The reaction O-H* + Ru(EtCp)(dmpd) → O-Ru(EtCp)* + Hdmpd (Ru(EtCp)(dmpd) = (2,4-dimethylpentadienyl)(ethylcyclopentadienyl)ruthenium) at a full inhibitor layer of trimethoxy(propyl)silane (bound by Si(nPr)(OMe)3 + H* → SiC5H13O2* + CH4O; 2.8 per nm²) on amorphous SiO$_{2}$ with 4.1 OH/nm² (A = 1.45 nm², P = 10 Pa) was studied in transition-state theory on ωB97M-V//r²SCAN+rVV10 (remark: not checked against measurements; from a constrained structure, not a true saddle; one patch of a glass that a learned potential made; the final products' energy is unknown; the slab has a lower form; with estimated vibrations), where its log10(r$_{net}$ / s⁻¹) per site at 150 °C, competing reactions neglected equals -38.7, its log10(r$_{net}$ / s⁻¹) per site at 250 °C, competing reactions neglected equals -31.7 and its log10(r$_{net}$ / s⁻¹) per site at 350 °C, competing reactions neglected equals -26.8.

The reaction [C11H19O2]* + HfCp(NMe2)3 → NMe2* + [C11H19O2]Hf(C5H5)(NMe2)2 (HfCp(NMe2)3 = (cyclopentadienyl)tris(dimethylamido)hafnium) at a full inhibitor layer of 2,2,6,6-tetramethyl-3,5-heptanedione (enol) (bound by Hthd + NH2* → C11H19O2* + NH3; 1.7 per nm²), less one molecule per cell, on amorphous Si$_{3}$N$_{4}$, surface groups: 4.3 NH$_{2}$/nm² + 4.3 NH/nm² (A = 1.16 nm², P = 10 Pa) was studied in transition-state theory on HSE06-D3(BJ)//r²SCAN+rVV10 (remark: not checked against measurements; from a constrained structure, not a true saddle; its edge-sharing tetrahedra may be unusually reactive; one patch of a glass that a learned potential made; the final products' energy is unknown; the reference layer relaxed to a lower form; the slab has a lower form; with estimated vibrations), where its log10(r$_{net}$ / s⁻¹) per site at 150 °C, competing reactions neglected equals -60.3, its log10(r$_{net}$ / s⁻¹) per site at 250 °C, competing reactions neglected equals -49.8 and its log10(r$_{net}$ / s⁻¹) per site at 350 °C, competing reactions neglected equals -42.5.

The reaction HfCp(NMe2)3 → C11H22HfN3* + H* (by C-H scission; HfCp(NMe2)3 = (cyclopentadienyl)tris(dimethylamido)hafnium) at a full inhibitor layer of hexanethiol (bound by HexSH → C6H13S* + ½ H2; 5.7 per nm²), less one molecule per cell, on clean (0001) surface of ruthenium (A = 1.57 nm², P = 10 Pa) was studied in transition-state theory on optB88-vdW//r²SCAN+rVV10 (remark: not checked against measurements; from a constrained structure, not a true saddle; the final products' energy is unknown; with estimated vibrations), where its log10(r$_{net}$ / s⁻¹) per site at 150 °C, competing reactions neglected equals -54.1, its log10(r$_{net}$ / s⁻¹) per site at 250 °C, competing reactions neglected equals -45.1 and its log10(r$_{net}$ / s⁻¹) per site at 350 °C, competing reactions neglected equals -39.0.